First-principles data

## loss of one H atom from adsorbed CH3C(O)CHCCH2 to the Mo(321) surface, leaving CH3C(O)CHCCH* and H*
RPBE//rev-vdW-DF2 results
remark: not checked against measurements
ΔEr (each adsorbed species calculated separately): -1.26 eV

## cassiterite (O2Sn), B on the Sn site
HSE06 results
dNN(B–O) at q = -1: 1.41 Å
B dopant offset from the lattice site at q = -1: 1.15 Å

## ZnInGaO4 (R3m), Ge on In's site, ordered model, charge +1, no free-carrier scattering, 1e20 defects/cm³, averaged over directions
r2SCAN + T-matrix and Boltzmann transport results
remark: this method missed its lab check on dopants that give free carriers; the real, disordered material conducts heat much less well
phonon thermal conductivity at 300 K with the defect's mass mismatch but unchanged force constants: 24.1 W/(m K)

## a-SiO2 with a surface OH coverage of 4.1 per nm², reaction O-H* + SiHCl3 → O-SiHCl2* + HCl, 1.45 nm² supercell
ωB97M-V//r2SCAN+rVV10 results
remark: not checked against measurements; one patch of a glass that a learned potential made; the reference surface relaxed to a lower form; the slab has a lower form
ΔE, separated reactants → adsorbed products: -0.70 eV
E(separated products) − E(separated reactants): -0.34 eV
by-product desorption energy: 0.37 eV

## a-HfO2 with a surface OH coverage of 6.7 per nm², tetrakis(tert-butoxo)hafnium adsorbed on a full inhibitor layer of acetic acid (bound by AcOH + OH* → C2H3O2* + H2O; 6.7 per nm²), less one molecule per cell,, 1.19 nm² supercell
optB88-vdW//r2SCAN+rVV10 results
remark: not checked against measurements; crowded by its periodic images; includes a rearrangement of the surface; one patch of a glass that a learned potential made
energy of molecular adsorption, with negative values meaning bound: -1.45 eV

## amorphous phase of In-Ga-Zn-O with 4:1:1 cation stoichiometry, Ga atom (neighbours O at 1.81, 1.82, 1.85 and 1.86 Å; nearest metal In at 3.02 Å; 2.65 Å from the defect) at interstitial H (charge +1; as a hydroxyl; nearest metals Zn at 2.5 Å, In at 2.6 Å, Ga at 2.6 Å, In at 2.7 Å and In at 3.0 Å)
r2SCAN results
remark: not checked against measurements; a learned potential made the glass; without the cell's charged background, about 0.2 eV higher per unit of positive charge; with the core hole its sign may differ
initial-state chemical shift of the Ga 1s binding energy from its mean in the defect-free film: -0.58 eV
change in the atom's initial-state Ga 1s binding energy on introducing the defect: -0.39 eV

## α-Al2O3, Br on the O site, q = +1, defect density 1×10²⁰ cm⁻³, without phonon-carrier scattering, orientational average
r2SCAN + T-matrix and Boltzmann transport results
remark: this method missed its lab check on dopants that give free carriers; the defect's scattering is probably a little low
κ_lat(200 K): 46.6 W/(m K)
κ_lat(400 K): 21.5 W/(m K)
κ_lat(600 K): 14.8 W/(m K)

## wurtzite-type Al0.67Sc0.33N with charge-balanced vacancy concentrations of 2.08% on the cation sublattice and 2.08% on the N sublattice, zero stress, one Al31Sc16N47 special quasirandom structure (SQS)
r2SCAN+rVV10 results
mean in-plane Born effective charge of Al (plane normal to c): 2.61 e
mean Z*33 of Al (3 ∥ c): 2.73 e
mean in-plane Born effective charge of Sc (plane normal to c): 3.01 e
mean Z*33 of Sc (3 ∥ c): 3.35 e
mean in-plane Born effective charge of N (plane normal to c): -2.75 e
mean Z*33 of N (3 ∥ c): -2.94 e

## Ru(0001) with one hcp-bound O atom per four top-layer Ru atoms (2×2 periodicity), N atom (bonded to 2 C and Sn, and to Ru of the surface; one of 2 alike) of intact adsorbed Sn(NMe2)4, surface concentration Γ = 0.99 nm⁻²
r2SCAN on r2SCAN+rVV10 geometries results
remark: at best metastable, as a reacted form is lower; a bond of the surface opens
ground-state q_Bader(N): -1.16 e
Q_Bader of N (final state, incl. core-hole charge): -1.17 e
gain in QTAIM electron population of the adsorbate due to the core hole (exaggerates the charge transfer): 0.74
range of initial-state N 1s core-level shifts among like atoms (max − min): 0.15 eV

## indium gallium oxide (amorphous, 1 In per 5 Ga), O atom (neighbours Ga at 1.90 Å (which has 5 O), In at 2.12 Å (5 O), In at 2.13 Å (6 O); 2.76 Å from the defect) at an O vacancy holding one H (charge +1; as H on metal; the missing O was bonded to 1 In and 2 Ga; nearest metals Ga at 1.8 Å, In at 2.2 Å, Ga at 2.3 Å, Ga at 3.4 Å and Ga at 3.7 Å)
LAK on r2SCAN geometries results
remark: such values missed their lab check; a learned potential made the glass
NQCC C_Q for ¹⁷O: 3.12 MHz
quadrupolar asymmetry parameter ηQ: 0.75

## gallium zinc oxide (amorphous, 1 Ga per 2 Zn), Ga atom (bonded to 5 O; 3.94 Å from the defect) at an O vacancy (charge +2; the missing O was bonded to 4 Zn; nearest metals Zn at 2.2 Å, Zn at 2.6 Å, Zn at 3.0 Å, Ga at 3.1 Å and Zn at 3.2 Å)
HSE06 on r2SCAN geometries results
remark: such values missed their lab check; a learned potential made the glass
nuclear quadrupole coupling constant C_Q of ⁷¹Ga: -14.0 MHz

## S substituting for Ni at the metastable form of the coincidence interface of Si-terminated NiSi2(111) with N-terminated TiN(111), A = 0.88 nm² per solute, coincidence lattice of 7:12 surface meshes, azimuthal rotation 10.9°, TiN strained by -2.8% and -2.8%
PBEsol results
remark: not checked against measurements; an idealized interface, with no sites tried inside the TiN; the clean interface may be only metastable
min E_seg vs. substitutional solute in bulk NiSi2 (E_seg < 0: segregation favored): -3.08 eV

## the aqueous cleavage of the Zr-N bond of Zr(OH)3-NH2 (a cluster model of the oxidised surface of a nitride of Zr) by H3PO4, 3 further explicit waters, etchant at 1 mol/L, a path on which the metal first binds the new group
r2SCAN-D4/SMD//B3LYP-D4 results
remark: this method missed its lab check; the metal has fewer neighbors than in many solids, so may react far more easily than its film; the metal may hold too few waters; ωB97M-V's barriers on metals are below measured ones
overall free-energy barrier ΔG‡ (25 °C, largest climb from the reactants or any earlier minimum): 43.4 kJ/mol
common logarithm of the transition-state theory (TST) rate per bond per second in 1 molar etchant at 25 °C: 5.2

## β-N4Si3, Rh on the Si site, minimum-energy configuration at every charge state
DD-r2SCAN results
remark: not checked against measurements
defect relaxation volume in charge state -1 at EF = E_VBM: 8.8 Å3
relaxation volume in charge state -1 with the Fermi level at the conduction band minimum: 6.6 Å3

## reaction RuF3(NH2)(g) + e⁻ → RuF2(NH2)⁺(g) + F⁻(g) + e⁻
ωB97M-V//ωB97X-D3(BJ) results
remark: not checked against measurements; a ground state's spin is unsure
thermodynamic energy threshold E_thr at 0 K: 8.95 eV

## Ir thermal ALD on Ir(111) with Ir(C2H4)2(acac) as precursor and (CH3)3CNH2 as co-reactant, doses: 10 Pa for 2 s then 100 Pa for 10 s, with 5 s purges, acac: acetylacetonate
a mean-field microkinetic model on rev-vdW-DF2 (worse than guessing on published processes) results
remark: this model missed its lab check; the model has no sink for the precursor's carbon, so any that stays limits growth; no growth of Ir, with solid C favoured; that may be false, as this functional puts deposition too far uphill
net Ir deposition per ALD cycle at 100 °C: 0.00 atoms/nm²
net Ir deposition per ALD cycle at 200 °C: 0.00 atoms/nm²
net Ir deposition per ALD cycle at 300 °C: 0.00 atoms/nm²
net Ir deposition per ALD cycle at 400 °C: 0.021 atoms/nm²